Simulation summary

PBE+D3(BJ) run on In2AlAsBi2 [P3m1], pressure: 2 GPa finished: average DOS within approximately ±0.2 eV of the Fermi level = 0.068 states/eV per atom